* AlN, (Zn$_{\mathrm{Al}}$–Si$_{\mathrm{Al}}$) defect complex, charge +1, spin 1/2, about C1 symmetry, nucleus: N with 3 Al at 1.90 to 1.91 Å and 1 Zn at 2.22 Å, with the most spin: HSE principal ¹⁴N hyperfine value (smallest in size) -11.7 MHz, principal ¹⁴N hyperfine value (middle in size) -11.8 MHz, principal ¹⁴N hyperfine value (largest in size) 76.8 MHz, core-polarization part of the isotropic ¹⁴N hyperfine coupling -29.5 MHz
* amorphous InGaO_x (In/Ga = 3/1), O atom (bonded to 4 In; 3.97 Å from the defect) at interstitial H (charge -1; as H on metal; nearest metals In at 1.8 Å, In at 2.1 Å, In at 2.3 Å, In at 2.8 Å and In at 3.5 Å): LAK on r2SCAN geometries (remark: such values missed their lab check; a learned potential made the glass; usually not the lowest form at this charge) quadrupole coupling C_Q of ¹⁷O -1.41 MHz
* LiF(100), ligand transfer F* + AlF(CH3)2 → CH3* + AlF2(CH3), which hands CH3 to a top Li atom (originally bonded to 5 F), 1.18 nm² cell: r2SCAN+rVV10 zero-point correction to the adsorption energy before reaction 0.06 eV, zero-point correction to the reaction energy (from the separated reactants to the separated products) -0.02 eV
* Re [P6$_3$/mmc], suspended (0001)-oriented film, 1.78 nm in thickness,, 8 atomic layers: RPBE on rescaled r2SCAN geometries (remark: this method missed its lab check on elements' work functions) work function 4.74 eV
* cod* + O* -> cyclo[CH$_2$CH$_2$CHCHCH$_2$CHCHCH]* + OH* on rhodium (100), cod: 1,5-cyclooctadiene: RPBE//rev-vdW-DF2 (remark: a lower path, on which other bonds change too, may exist) activation barrier from the separately adsorbed reactants 1.21 eV
* individual Os atom on the (100) surface of Ni: transition-state theory on RPBE (remark: the same calculation in r2SCAN+rVV10 missed its lab check on barriers; the prefactor is assumed, and may be tenfold off) rate per path of exchange with a surface atom (25 °C) 0.0016 s⁻¹, rate per path of exchange with a surface atom (100 °C) 1.8 s⁻¹, rate per path of exchange with a surface atom (250 °C) 5600 s⁻¹, rate per path of exchange with a surface atom (400 °C) 470000 s⁻¹
* bare GaAs(110), C atom (bonded to 3 H and Al, and to Ga of the surface) of intact adsorbed AlMe3, coverage 0.74 per nm²: r2SCAN+rVV10 shortest bond length C-H 1.09 Å, longest bond length C-H 1.10 Å, bond length C-Al 2.29 Å, bond length C-Ga (to the surface) 2.07 Å, height above the adsorbate-free surface's top heavy atom 1.2 Å
* (Mg, Ta) co-doped monoclinic Hf$_{0.5}$Zr$_{0.5}$O$_2$ (P21/c) with 3.12% Mg and 6.25% Ta on the cation sites, stress-free, one quasi-random Zr15Hf14Ta2MgO64 cell: r2SCAN+rVV10 mean Born effective charge of Ta 6.22 e, mean Born effective charge of Hf 5.19 e, mean Born effective charge of Zr 5.26 e, mean Born effective charge of Mg 2.40 e, mean Born effective charge of O -2.60 e
* the gas-phase protolysis ScCl2F + HF → ScClF2 + HCl: r2SCAN-D4//ωB97X-D3(BJ) (remark: the same calculation in ωB97M-V missed its lab check on transition metals' reaction enthalpies) reaction enthalpy at 298 K -20.2 kJ/mol
* amorphous Al$_2$O$_3$ with 7.2 F atoms/nm², F atom (bonded to Al of the surface) of reacted CF2 (split into CF (on Al and O) and F (on Al)), coverage 0.90 per nm²: PBEsol ΔSCF on r2SCAN+rVV10 geometries (remark: not checked against measurements; one small patch, and a learned potential made the glass; the surface is metastable, as it has a lower form; other products may be lower) core-level F 1s binding-energy shift (relative to F bonded to C in gaseous CF2) -4.04 eV
* a-HfO$_2$ (6.7 OH/nm²), band of the Hf-Cl stretch of Cl bonded to Hf (mixed with the antisymmetric Hf-O stretch of OH bonded to two Hf; one mode per cell) at the reacting site after the step O-H* + HfCl4 → O-HfCl3* + HCl, 1.2 nm² cell: r2SCAN+rVV10 (remark: such values missed their lab check in r2SCAN+rVV10; one small patch, and a learned potential made the glass; the product may have lower forms; less sure, as it couples to atoms that were held) harmonic wavenumber 372 cm-1, harmonic wavenumber with D in place of H 367 cm-1
* the gas-phase protolysis SiH2Cl2 + PH3 → PH2SiHCl2 + H2: CCSD(T)//ωB97X-D3(BJ) reaction enthalpy at 298 K -8.5 kJ/mol
* GaAlSb2 [P-4m2], Ge on Ga's site, an ordered alloy: G₀W₀@r2SCAN + r2SCAN+rVV10 relaxation energies (remark: not converged with the cell's size; spin-orbit coupling matters here, and is left out; not checked against measurements) transition level above valence band (+1/0) 1.10 eV
* a-Al$_2$O$_3$ on monolayer MoS$_2$, S atom (bonded to 3 Mo at 2.36 to 2.37 Å; 3.2 Å from the defect's centre; 1.5 Å into the monolayer MoS2 from the other interface) at an S vacancy (charge -1; spin moment 1 μB; 1.6 Å into the monolayer MoS2 from the interface) in a stack: PBEsol ΔSCF on HSE06+D3(BJ) geometries (remark: atoms' shifts narrowly missed their lab check; one small model of the interface; the mean of any spin-split line) core-level S 2p binding-energy shift (relative to the mean line inside the monolayer MoS2 without the defect) -0.48 eV
* adsorbate-free Ir(111) surface, ordered monolayer of the carboxylic acid C7H6O2 (R-COOH → RCOO* + ½ H2, R = phenyl): rev-vdW-DF2 (remark: not checked against measurements; a thicker slab probably binds a little more strongly; a small difference, which magnifies errors) reaction energy per added molecule (on going from 3.93 to 4.49 per nm², negative if favourable) -0.7 eV, reaction energy per added molecule (on going from 4.49 to 5.24 per nm², negative if favourable) -0.9 eV
* GaN, (V$_{\mathrm{Ga}}$–Mn$_{\mathrm{Ga}}$) defect complex, charge -2, spin 3/2, about Cs symmetry, nucleus: Ga with 4 N at 1.94 to 1.95 Å, 3.2 Å from the atom with the most spin, mean of 2 alike, the higher in isotropic coupling's size of 2 such: HSE (remark: may be spin-contaminated; the isotropic part lacks core polarization) isotropic ⁶⁹Ga hyperfine coupling a 16.1 MHz, axial ⁶⁹Ga hyperfine coupling b (A∥ = a + 2b) 1.31 MHz
* α-cristobalite SiO$_2$(101) surface with 4.9 single silanol groups per nm², band of the Si-O stretch of O bonded to Hf and Si (mixed with the Hf-O stretch of O bonded to Hf and Si; one mode per cell) at the reacting site before the step O-HfCl3* + H2 → O-HfHCl2* + HCl (earlier: HfCl4 binds at O-H and loses Cl as HCl), 1.6 nm² cell: GGA-PBEsol mean length of the stretching bonds 1.629 Å
* Sc-substituted polar orthorhombic Hf$_{0.25}$Zr$_{0.75}$O$_2$ with Sc on 12.5% of cation sites and 3.12% of the O sites vacant to compensate it, stress-free, one quasi-random Zr21Hf7Sc4O62 cell, lowest unconstrained path found for polarization reversal in 32 formula units: HSE06 on r2SCAN+rVV10 geometries (remark: not checked against measurements; its saddle is one of uniform reversal) switching barrier 13.3 meV per formula unit
* interstitial C near the interface of SiO2 on 4H-SiC(1-100), 0.6 Å into the amorphous SiO2 from interface 2, bonded to 1 O + 1 Si at charge +2, bonded to 3 Si at charge -2: TASK (remark: one site in one model; includes a wider rearrangement of the stack; its rebonding leaves an atom further out short of a bond; the defect moves or rebonds away from this site; the same calculation in HSE06 missed its lab check) effective correlation energy U (charge -1) -0.12 eV
* individual Hf atom on the (100) surface of Mo: GGA-PBEsol distance to the nearest Mo atom (at the easiest hop's saddle) 2.45 Å, height above the clean surface's outermost atom (at the easiest hop's saddle) 1.28 Å, Bader charge (at the easiest hop's saddle) 0.63 e, magnitude of its Hirshfeld spin moment (at the easiest hop's saddle) 0.00 μB
* monoclinic Ga$_2$O$_3$, (V$_{\mathrm{Ga}}$–N$_{\mathrm{O}}$) defect complex, on the Ga site with 4 O neighbours at a mean 1.84 Å and the O site with 3 Ga neighbours at a mean 1.87 Å, net spin 1 μB at charge -1 and 0 μB at charge -2, in a metastable form at charge -1: r²SCAN (remark: one charge is never the lowest (negative U); from an extrapolated curve; such barriers missed their lab check, and real ones can be far lower) Marcus capture barrier (electron capture at charge -1) 0.01 eV
* Si0.5Ge0.5(100)-(2×1), with one Cl on each dimer atom, recoil ejection of GeCl from the surface, kick along the outward normal to the group GeCl as a whole, which has 3 Ge-Si bonds to the surface and whose Ge lies 2.09 Å below the highest atom, 1.22 nm² cell at 0 K: r²SCAN (remark: Bader's method divides the host's own bonds unreliably) Bader charge of the kicked Ge (before the kick) 0.22 e, mean Bader charge of the Si bonded to it (before the kick) 0.48 e
* a shorted capacitor of polar (Pca21) Hf0.5Zr0.5O2 (001) between N-ended MoN(0001) electrodes, 8 cation planes thick, ordered alloy, NiAs-type MoN strained to fit the film, abrupt single-domain model, polarization counted from cubic fluorite: LDA on r2SCAN+rVV10 geometries (remark: the same calculation in HSE06 missed its lab check; the electrode is strained by up to 8.1%; an electrode reconstructed) hole barrier (interface that the polarization points toward) 1.22 eV
* MgO, Co$_{\mathrm{Mg}}$ defect, charge -1, spin 1, about Oh symmetry, nucleus: Co with 6 O at 2.21 Å, part of the defect and with the most spin: r2SCAN on HSE06 geometries net spin on the atom (in its Voronoi cell) 1.884 electrons
* H_i defect in amorphous In-W oxide, cation ratio In:W = 14:1, 156-atom sample no. 3: HSE (remark: a learned potential made the glass; not checked against measurements; the RPA puts such levels lower in energy) transition level below conduction band (+1/-1, between each charge's most stable site, counting only the hydride at -1) -1.26 eV
* YAG (Y3Al5O12) [Ia-3d], Ce on Y's site: r2SCAN with HSE06 band edges (remark: such peaks were too low in GaN; not checked against measurements) emission peak if radiative (hole capture at charge 0) 2.62 eV
* CoSi$_2$ [Fm$\bar{3}$m], Sn randomly substituted for Si, 5.8 per 100 lattice sites, or 9% of the Si sites, atoms at rest, averaged over directions: r2SCAN + Kubo-Greenwood on PBEsol geometries (remark: the extrapolation to zero broadening is over 20% unsure) residual resistivity 8.5 μΩ cm, residual resistivity per defect concentration 1.5 μΩ cm per % of sites
* ZnSe (F-43m) at a substitutional In doping level of 3.4×10²⁰ cm⁻³ (Zn-site dopant fraction x = 1.56%), periodic array of neutral dopants, at the undoped r2SCAN lattice: r²SCAN (remark: not checked against measurements) mean linear lattice strain if the cell were freed 0.261 %, linear lattice strain per dopant density 7.60 Å³, computed change in the band gap from the dopants' lattice strain alone -0.034 eV
* bare bixbyite In2O3(111), etch step *OH + *OH → *O + H2O(g) (H2O forming from OH and a neighbouring OH; once the site has reacted with 2 HBr), 1.78 nm² cell: transition-state theory on RPBE//r2SCAN+rVV10 (remark: not checked against measurements; the initial surface may have a lower form; the products lie above the transition state) log10 of the rate constant of crossing the barrier in s⁻¹ (25 °C) -8.9, log10 of the rate constant of crossing the barrier in s⁻¹ (250 °C) 0.5, log10 of the rate constant of crossing the barrier in s⁻¹ (600 °C) 5.4
* InAlP$_2$:Se (space group P-4m2) with Se substituting 1.56% of P, [Se_P] = 3.4×10²⁰ cm⁻³, ordered alloy, periodic array of neutral dopants, at the undoped r2SCAN lattice, no spin-orbit coupling: TASK on r2SCAN geometries (remark: not checked against measurements) dopant scattering potential for electrons (rms matrix element times cell volume, between states 1.11 Å⁻¹ apart and 0.14 eV from the band edge) 120 eV Å³
* ordered Mg$_{0.25}$Zn$_{0.75}$Se [P$\bar{4}$3m], Co$_{\mathrm{i}}$ defect, an ordered alloy: r²SCAN distance from the Co atom to its nearest neighbour, Se (charge +2) 2.46 Å, distance from the Co atom to its nearest neighbour, Zn (charge +1) 2.59 Å, distance from the Co atom to its nearest neighbour, Se (charge 0) 2.33 Å
* SrF2(111), reaction Sr* + F* + NH3(g) → Sr(NH2)* + HF(g) at a top Sr atom (originally bonded to 7 F), 1.29 nm² cell: RPBE//r2SCAN+rVV10 (remark: not checked against measurements) reaction energy of the ligand's uptake 2.05 eV